{"compound": "Na2LiCa6N3Se3", "space_group": "C2/m", "system": "+3% biaxial strain in the (100) plane, other dimensions held", "method": "HSE06", "calculated band gap [eV]": 1.7}
{"compound": "YGe₂", "space_group": "#139", "method": "HSE06", "calculated band gap [eV]": 0.0, "experiment": "YGe2 (phase not stated): band gap 0 eV (a metal, no gap)"}
{"compound": "Cr3Hf2Ta3C8", "space_group": "P2/m", "method": "HISS", "calculated band gap [eV]": 0.0}
{"compound": "Cu₂NiSn", "space_group": "#123", "system": "uniaxially strained by -4.5% along [110], zero transverse strain", "method": "HSE06", "calculated band gap [eV]": 0.0}
{"compound": "Ga₄TaNb₃O₁₆", "space_group": "#5", "system": "-1.2% axial strain in the [001] direction", "method": "GW (G0W0 from r²SCAN)", "calculated band gap [eV]": 5.0}
{"compound": "C₆F₄I₂", "space_group": "#14", "method": "HSE06+D3", "calculated band gap [eV]": 4.0}
{"compound": "Ti₄SnC₂Se", "space_group": "#187", "method": "v2-sregTM", "calculated band gap [eV]": 0.0}
{"compound": "Sc₃Co₂Al₄", "space_group": "#174", "system": "AFM, alternating (0001) planes", "method": "LDA", "calculated band gap [eV]": 0.0}
{"compound": "Ti₂ZrMoSe₈", "space_group": "#12", "system": "+3% (100) biaxial strain", "method": "HISS", "calculated band gap [eV]": 0.0}
{"compound": "C₂F₆Hg₂O₆Se₂", "space_group": "#2", "system": "under 1.5 GPa", "method": "optB88-vdW", "calculated band gap [eV]": 2.5}
{"compound": "TaNb₆WC₄", "space_group": "#156", "system": "under 8 GPa", "method": "PBEsol", "calculated band gap [eV]": 0.0}
{"compound": "ScGa₃Al₂N₆", "space_group": "#21", "method": "r2SCAN", "calculated band gap [eV]": 3.3}
{"compound": "InAl₃P₄", "space_group": "#38", "system": "+2% (100) biaxial strain", "method": "OFR2", "calculated band gap [eV]": 1.3}
{"compound": "B1 plutonium monoantimonide", "system": "+0.75% (001) biaxial strain", "method": "HSE06", "calculated band gap [eV]": 0.0}
{"compound": "In₂Al₄N₅P", "space_group": "#156", "method": "vdW-DF3-opt2", "calculated band gap [eV]": 0.0}
{"compound": "C₅H₅ClIAs", "space_group": "#11", "method": "HSE06+D3(BJ)", "calculated band gap [eV]": 3.3}